DFT results

Si-FER (silica framework with 0 Ge) by PBE-D3 => binding of H2O 31.5 kJ/mol, binding of CH3CN 64.9 kJ/mol, largest sphere that passes 3.9 Å